When the reaction CHCCHCH(O)CC* → CHCCHCHO* + C2* on Rh(100) is calculated with r²SCAN+rVV10//rev-vdW-DF2 (remark: not checked against measurements), the reaction energy with each species adsorbed separately is -0.03 eV.